Calculated properties

At the HISS+SOC level, the HgZn2Te3 (010) surface (Imm2, #44) (6.6 Å film) shows a computed smallest direct gap of 2.253 eV.

At the GW (G0W0 from PBEsol) level, Sr6SeTe5 (C2/m) shows a computed smallest direct gap of 3.316 eV.

According to HSE06 hybrid DFT, the ordered Cd0.75Zn0.25S0.5Se0.5 (010) surface (Amm2, #38) (15.8 Å film) has a computed smallest direct gap of 1.855 eV.

At the DFT (PBEsol) level, the (11-20) surface of Mg2Cd3S3Se2 (R3m) (6.2 Å film) shows a computed smallest direct gap of 1.985 eV.

According to HSE06+D3, InGa2Te2Se (Cm, #8) has a computed smallest direct gap of 1.776 eV.

According to HSE06 hybrid DFT, InAl2NP2 (I-4m2) has a computed smallest direct gap of 1.049 eV and a directional harmonic mean hole mass ⟨1/mh*⟩⁻¹ of 0.289 m₀.

According to GW (G0W0 from r2SCAN), the rock-salt LiI (110) surface (6.3 Å film) has a computed smallest direct gap of 6.062 eV. When bulk LiI (Fm-3m) is measured, the band gap is 5.9 eV.

At the DFT (PBEsol) level, the CaWO4 (100) surface (I4_1/amd, #141) (3.7 Å film) shows a computed smallest direct gap of 4.607 eV.

At the HSE12s level, the HCdOF (100) surface (Pmn2_1, #31) (12.1 Å film) shows a computed smallest direct gap of 4.214 eV.

According to HISS+SOC, the BaAl2S4 (100) surface (P4/nbm, #125) (7.7 Å film) has a computed smallest direct gap of 4.966 eV. In experiments on bulk BaAl2S4 (cubic, Pa-3), the band gap is 4.1 eV.

At the HSE06 hybrid DFT level, K2TlVSe4 (I-42m) shows a computed smallest direct gap of 2.237 eV.

According to DFT (PBEsol), AgAsO3 (C2/m, #12) has a computed smallest direct gap of 0.287 eV.